Computed values

the reaction Al(N(CH3)2)3* → Al(N(CH3)2)2* + N(CH3)2* on Al/Sc-terminated Al3Sc(111) precovered with 2.0 acac per nm², 2.03 nm² cell, acac: acetylacetonate / RPBE//rev-vdW-DF2 / ETS − E(gas-phase reactant): 1.17 eV / ΔΔE_TS (covered − clean, each vs. gas phase): 0.93 eV
β-Ga2O3 (space group C2/m), Cl on O's site next to Li on Ga's site, charge +1, spin 1, on the Ga site with 4 O at a mean 1.84 Å and the O site with 3 Ga at a mean 1.91 Å, about Cs symmetry, nucleus: O with 1 Li at 1.84 Å and 2 Ga at 1.89 to 1.99 Å, with the most spin, mean of 2 alike / r²SCAN on HSE06 geometries / electric quadrupole interaction constant eQV_zz/h of O-17: -10.2 MHz / net spin within the atom's Voronoi cell: 0.710 electrons
ordinary Si-Si bond with an additional fluorine atom close to the interface between SiO2 and Si0.75Ge0.25(001) coherently strained to Si, within Si0.75Ge0.25, 1.6 Å from interface no. 1 / TASK (remark: one site in one model; its depth differs with its charge; the same calculation in HSE06 missed its lab check) / thermodynamic charge transition level ε(+1/-1) referenced to the Si0.75Ge0.25 valence band maximum: 0.27 eV
amorphous In-Ga-Zn-O (In:Ga:Zn = 1:4:1), O atom (bonded to 3 Ga; 2.51 Å from the defect) at an O vacancy holding two H (charge 0; as two H on metals; the missing O was bonded to 1 In, 1 Ga and 1 Zn; nearest metals Zn at 2.1 Å, Ga at 2.2 Å, In at 2.6 Å, Ga at 2.8 Å and Zn at 3.1 Å) / DFT-r2SCAN (remark: not checked against measurements; a learned potential made the glass; with the core hole its sign may differ) / initial-state ΔBE(O 1s) vs. the O mean in the defect-free film: 0.01 eV / initial-state chemical shift of the O 1s XPS binding energy from the same atom's defect-free value: 0.04 eV
aqueous H2O2/HCl oxidation of the edge Si(OH)2-Si bond on an H-terminated Si10 cage representing Si(100), extra explicit H2O: 3, etchant: 1 M and preassociated, oxidation: multistep / ωB97M-V/SMD//B3LYP-D4 (remark: this method missed its lab check) / Gibbs free energy barrier at 25 °C (largest rise from the reactants or any preceding minimum): 98.9 kJ/mol / log10(k_Eyring/s⁻¹) per bond at 25 °C with 1 mol/L pre-associated etchant: -4.5
HfO2(-111) (monoclinic, hydroxylated, 2.3 terminal OH nm⁻² + 2.3 bridging OH nm⁻²), surface Hf atom (bonded to 6 O, and to O of the adsorbate; 1.5 Å below the adsorbate-free surface's top heavy atom) beside the adsorbed product of the step O-MoCl4* + H2O → O-MoCl3(OH)* + HCl (earlier: MoCl5 binds at O-H and loses Cl as HCl), surface coverage 0.76 nm⁻² / r²SCAN ΔSCF on r²SCAN+rVV10 geometries (remark: its lab check passed, but had no case like this; the product may have lower forms; less sure for a transition metal in a compound) / Hf 4f7/2 BE shift from the substrate signal: 0.30 eV / initial-state Hf 4f7/2 chemical shift referenced to the substrate signal: 0.18 eV / screening component of the substrate-referenced hafnium 4f7/2 binding-energy shift: 0.12 eV
amorphous In-Zn-O with In:Zn = 1:3, Zn atom (bonded to 4 O; 3.48 Å from the defect) at an O vacancy (charge +2; the missing O was bonded to 1 In and 3 Zn; nearest metals Zn at 2.1 Å, Zn at 2.1 Å, In at 2.5 Å, Zn at 2.8 Å and In at 3.3 Å) / DFT-r2SCAN (remark: not checked against measurements; a learned potential made the glass; without the cell's charged background, about 0.2 eV higher per unit of positive charge; with the core hole its sign may differ) / initial-state ΔBE(Zn 1s) vs. the Zn mean in the defect-free film: 0.54 eV / initial-state chemical shift of the Zn 1s XPS binding energy from the same atom's defect-free value: 0.47 eV
Bi1 Sb1 Te3 (space group P2/m), Au interstitial (Au_i), ordered alloy / HSE06 + a hydrogenic model with r²SCAN's band mass (remark: an unsure finite-size correction; a lower state may be missing; spin-orbit coupling matters here, and is left out; less sure for a partly filled d or f shell; this method missed its lab check) / donor level (0/+) above Ev: 0.63 eV / donor level (0/+) below Ec: 0.00 eV
the aqueous cleavage of the Si-O bond of Si(OSiH3)F2-OSiH3 (a cluster model of SiO2) by F⁻, no further explicit waters, etchant at 1 mol/L, associative path / DLPNO-CCSD(T)/CBS//B3LYP-D4 plus ωB97M-V/SMD solvation (remark: this method missed its lab check; the change with temperature is unreliable; rough, as its top isn't a saddle; with so few waters the barrier may be far off) / log10 of the Eyring rate constant per bond (s⁻¹) at 80 °C and 1 M etchant: -4.1
inward diffusion of H at the Si-terminated ZrSi2(021) surface, axes c < a < b, 1.6 H atoms/nm², from its most stable site on the surface to that up to 2.58 Å deep / r²SCAN+rVV10 on rescaled rev-vdW-DF2 geometries (remark: not checked against measurements) / overall activation barrier Ea (not ZPE-corrected): 0.94 eV
rutile SnO2, Si-on-Sn substitution (Si_Sn), overall spin moment 1 μB when the defect charge is +1, 0 μB when it is 0 / HSE06 + one-dimensional multiphonon theory (remark: the carrier changes its orbital on the way; other routes probably dominate; such values missed their lab check badly, and real capture can be far faster) / σn (direct multiphonon, 300 K, q = +1): 9.8e-21 cm² / σn (direct multiphonon, 150 K, q = +1): 2.9e-21 cm² / σn (direct multiphonon, 450 K, q = +1): 2.7e-20 cm² / Cn (300 K, direct multiphonon capture, defect charge q = +1 before capture): 2.4e-13 cm³/s / Eσ for electron capture near 300 K, initial charge state q = +1: 0.06 eV
a-In2O3, O atom (bonded to 3 In; 1.67 Å from the defect) at interstitial H (charge -1; as a hydroxyl; nearest metals In at 2.5 Å, In at 2.6 Å, In at 2.8 Å, In at 2.8 Å and In at 3.0 Å) / HSE06 on r²SCAN geometries (remark: such values missed their lab check; a learned potential made the glass; it may ionize in a larger cell; metals trap two of the electrons, and in HSE06 such forms are almost never as stable as charge +1; includes a lasting rearrangement of the glass) / ¹⁷O quadrupole coupling C_Q (eQV_zz/h): 3.62 MHz
amorphous In-Zn-O with In:Zn = 1:5, Zn atom (bonded to 4 O at 1.94 to 2.00 Å) (the lower in coupling of 2 such), pristine structure from quench run 3 / HSE06 on r²SCAN geometries (remark: such values missed their lab check; a learned potential made the glass) / ⁶⁷Zn quadrupole coupling C_Q (eQV_zz/h): -11.0 MHz
atomic I adsorbate on the Si termination of NbSi2(10-12) after preadsorption of O to an areal density of 11.7 atoms/nm², surface cell area 1.53 nm² / rev-vdW-DF2 (remark: this method missed its lab check on clean surfaces; the surface itself rearranges; the layer rearranges into a higher form than its reference, and a lower one may exist; the layer has a lower arrangement that the search missed; may include a further rebuilding of the surface) / ΔE_ads (negative for stable adsorption): -2.08 eV / change in adsorption energy relative to the clean surface (positive = weaker binding): 0.73 eV
Ga1 In1 O4 Zn1 (space group P2/m), W–Zn complex (W_In–Zn_Ga), Ga and Zn ordered in rows, charge 0, spin 1, on the In site with 6 O at a mean 2.19 Å, about Cs symmetry, nucleus: W with 6 O at 2.02 to 2.14 Å, part of the defect and with the most spin / DD-PBE0 on HSE06 geometries (remark: transition-metal guests' couplings missed their lab check; sensitive to the k-mesh; much of the isotropic part may be the PAW potential's error; the PAW potential made test molecules' isotropic parts too large; rough, as it's sensitive to the k-mesh; the orbital term is left out, and may be large; the isotropic part lacks core polarization) / isotropic hyperfine parameter a for ¹⁸³W: -119 MHz
reaction H2* → 2 H* on Ru(10-15) precovered with 1.8 chd per nm², 1.69 nm² cell, chd: 1,3-cyclohexadiene / r²SCAN+rVV10//rev-vdW-DF2 (remark: the same calculation in rev-vdW-DF2 missed its lab check on clean surfaces' barriers) / activation energy of the reverse reaction from the separately adsorbed products: 0.81 eV / ETS − E(gas-phase reactant): -0.71 eV
Ni(111) step in which adsorbed Zn(Me-amd)(C2H5) loses C2H5, with Zn(Me-amd) and C2H5 both staying adsorbed, Me-amd: N,N'-dimethylacetamidinate / harmonic transition-state theory on RPBE//rev-vdW-DF2 (remark: only an estimate, as no saddle converged) / 200 °C forward rate constant, log10(k/s⁻¹): 7.4 / 300 °C forward rate constant, log10(k/s⁻¹): 8.3 / 400 °C forward rate constant, log10(k/s⁻¹): 9.0 / log10 of the reverse reaction rate per site in s⁻¹ at unit coverages and 300 °C: 5.3 / log10 of the reaction probability per incident gas molecule at 300 °C: -11.7
rhombohedral LaAlO3, Ag-on-Al substitution (Ag_Al) / r²SCAN with HSE06 band edges / zero-phonon line for electron capture in charge state 0: 2.69 eV / lattice relaxation energy for electron capture by the 0 charge state: 1.01 eV / ⟨ħω⟩ (e⁻ capture, initial q = 0): 77 meV / lower-bound estimate of the Huang–Rhys parameter S for electron trapping in charge state 0: 13.2 / configuration-coordinate crossing-point barrier for electron capture by the 0 charge state: 0.70 eV / free-to-bound emission linewidth at room temperature (electron capture in charge state 0): 0.69 eV
amorphous In-Ga-Zn oxide (In:Ga:Zn = 2:3:1), In atom (bonded to 6 O at 2.05 to 2.38 Å), defect-free, quenched sample 5 / DFT-r2SCAN (remark: such values missed their lab check, which had only other elements; a learned potential made the glass) / ¹¹⁵In nuclear quadrupole coupling constant (C_Q): 162 MHz / electric field gradient asymmetry parameter: 0.69
(001)-oriented polar orthorhombic Hf0.5Zr0.5O2 (space group Pca2_1) between short-circuited (110)-oriented molybdenum electrodes, abrupt single-domain model, ordered alloy of 8 cation layers, bcc Mo coherently strained to the film, cubic fluorite as the polarization reference, full Sc substitution of the terminal cations and 1/2 O vacancies per terminal cation at the top interface, polarized upward / PBEsol on r²SCAN+rVV10 geometries (remark: the same calculation in HSE06 missed its lab check; the film became distorted at an interface) / electron barrier height for polarization directed away from the interface: 1.27 eV / conduction-band offset from the electrode Fermi level (P toward the interface): 0.65 eV / hole Schottky barrier height with polarization pointing away from the interface: 2.76 eV / hole Schottky barrier height with polarization pointing toward the interface: 3.37 eV
N1 V1 (space group P-6m2), Cl interstitial (Cl_i), ground-state site, kick-out geometry with Cl on the N site, Cl neighbors: 6 V and 9 N, matrix N shifted off-lattice, Cl source: HCl, by-product: H2 / RPBE on rescaled r²SCAN geometries (remark: not checked against measurements; the lowest interstitial has a host atom off its site, which may take a high barrier to reach; in the undisturbed crystal it would dissolve less, bind to vacancies much more strongly and perhaps move faster; the small cell strains the interstitial, raising its energy) / energy of solution ΔE_sol (ZPE not included): 9.30 eV / energy of solution corrected for zero-point vibrations using r2SCAN frequencies: 9.34 eV
Sc–N bond breaking in Sc(OH)2(H2O)-NHSc(OH)2(H2O) (ScN model cluster) by H2O2(aq) with its O–O bond retained, 3 additional explicit waters, etchant concentration 1 mol/L, via initial coordination of the entering group to the metal / PBE0-D3(BJ)/SMD//B3LYP-D4 (remark: this method missed its lab check; the change with temperature is unreliable; the metal has fewer neighbors than in many solids, so may react far more easily than its film; the metal may hold too few waters; ωB97M-V's barriers on metals are below measured ones; forms with a further bridge, which can be much lower, were left out) / log10 of the Eyring rate constant per bond (s⁻¹) at 80 °C and 1 M etchant: 5.5
quartz (SiO2) (space group P3_221), Ir interstitial (Ir_i), charge 0, spin 1/2, about C1 symmetry, nucleus: O with 2 Si at 1.61 to 1.63 Å, 2.71 Å from the atom with the most spin / DD-PBE0 on HSE06 geometries / isotropic hyperfine parameter a for ¹⁷O: -43.9 MHz / electron–nuclear dipolar coupling constant T for ¹⁷O (A∥ = A_iso + 2T): -5.02 MHz / electric quadrupole interaction constant eQV_zz/h of O-17: -5.41 MHz / net spin within the atom's Voronoi cell: 0.046 electrons
β-Si3N4, Hf–Mg complex (Hf_Si–Mg_Si), charge 0, atom: Mg with 4 N at 1.92 to 2.13 Å, part of the defect / DFT-r2SCAN / net Bader charge on Mg in the ground state: 1.62 e
rutile (TiO2), Tc-on-Ti substitution (Tc_Ti), overall spin moment 3 μB when the defect charge is 0, 2 μB when it is -1 / DD-r²SCAN + one-dimensional multiphonon theory with HSE06 coupling (remark: depends on the cell's size; from an extrapolated curve; such values missed their lab check badly, and real capture can be far faster) / σn (direct multiphonon, 300 K, q = 0): 5.3e-15 cm²
α-AlF3(01-12) at its sixfold site, reaction Al* + PEt3(g) → Al(PEt3)* at a top Al atom (originally bonded to 6 F), 1.92 nm² cell / ωB97M-V//r²SCAN+rVV10 (remark: not checked against measurements; a state may be metastable) / ΔE of ligand uptake: -1.92 eV
Ir(111), with a quarter layer of O in fcc hollows (2×2), O atom (bonded to H and C, and to Ir of the surface; donating an H bond to O) of intact adsorbed tBuOH, coverage 0.98 per nm² / r²SCAN ΔSCF on r²SCAN+rVV10 geometries (remark: its lab check passed, but had no case like this) / binding energy of the O 1s photoemission line (zero at the Fermi level, calibrated using one measured line): 532.26 eV
α-Al2O3 (space group R-3c), Hf–Zr complex (Hf_Al–Zr_Al), most stable geometry for each charge state / DFT-HSE06 (remark: the supercell may bias an open shell's anisotropy; not checked against measurements) / change in formation energy per unit tensile biaxial strain in the (001) plane for charge state -1 with the Fermi level at the valence band maximum: -686 meV/% / strain sensitivity of the defect formation energy under [100] uniaxial tensile stress, signed minimum over orientations (q = -1, Fermi level at VBM): -280 meV/% / maximum strain derivative of the defect formation energy over orientations, uniaxial tension along [100], charge state -1, Fermi level at the VBM: -219 meV/%
Si, C–Pt complex (C_Si–Pt_Si), most stable geometry for each charge state / DD-r²SCAN / lowest of the three principal elastic dipole components, charge -1, Fermi level pinned to the VBM (positive = lattice dilation): -25.3 eV / intermediate principal value of the elastic dipole tensor (positive = expansive) for charge state -1, Fermi level at the VBM: -18.2 eV / P_max(q = -1, EF = E_VBM), largest eigenvalue of the elastic dipole tensor (positive = expansion): -7.3 eV
fluorinated m-ZrO2(-111) with 18.0 F/nm², ligand transfer F* + AlCl(CH3)2 → Cl* + AlF(CH3)2, which hands Cl to a top Zr atom (originally bonded to 5 F and 3 O; already with 1 Cl in place of as many F), 1.33 nm² surface cell / rev-vdW-DF2//r²SCAN+rVV10 (remark: not checked against measurements; the ligand ends on another atom; the starting surface has a lower form; the surface is metastable, as it has a lower form) / ΔEr from isolated reactants to desorbed products: 0.05 eV / energy of the desorbed gaseous product relative to its adsorbed state: 0.73 eV
Hf1 O4 Zr1 (space group Pc), La–N complex (La_Hf–N_O), polar orthorhombic phase, Hf and Zr in alternate (001) planes, charge +1, spin 1/2, on the O site with 2 Hf and 2 Zr at a mean 2.19 Å, about C1 symmetry, nucleus: N with 1 O at 1.36 Å, 1 Hf at 2.15 Å, 1 Zr at 2.15 Å and 1 La at 2.64 Å, part of the defect and with the most spin / r²SCAN on HSE06 geometries (remark: this charge is never the stable one; in a test radical the isotropic part was over 25% off the all-electron value) / isotropic hyperfine parameter A_iso of ¹⁴N: 43.6 MHz / ¹⁴N anisotropic hyperfine constant b (A∥ = a + 2b): 35.4 MHz
Zn-doped polar orthorhombic ZrO2 (Pca2₁) with Zn on 3.12% of cation sites and charge-compensating vacancies on 1.56% of O sites, (111) thin film, +2% epitaxial strain, one Zr31ZnO63 SQS supercell, lowest unconstrained path found for ferroelectric switching of 32 f.u. / DFT (LDA) (remark: not checked against measurements) / ferroelectric switching barrier: 4.8 meV per formula unit